Ga<sub>2</sub>AsTe (space group R-3m); r²SCAN; volume: 22 Å³/atom
NbWCuAl<sub>3</sub> (space group R3m); HSE06; volume: 14 Å³/atom
SnSi<sub>5</sub> (space group P3m1), -1.5% biaxial strain in the (0001) plane; GFN1-xTB (tight binding); volume: 23 Å³/atom
ScSn (space group Cmcm); PET-OMAD-S (machine-learned potential); volume: 23 Å³/atom
Sr3OS2 (space group P-3m1); mBEEF; volume: 24 Å³/atom
AlB<sub>3</sub>P<sub>2</sub>As<sub>2</sub> (space group Cmm2); r2SCAN-L; volume: 15 Å³/atom
SrZnInSi2 (space group Imm2); PBEsol; volume: 21 Å³/atom
Cd<sub>4</sub>SnS<sub>5</sub> (space group I4/mmm); MS1; volume: 21 Å³/atom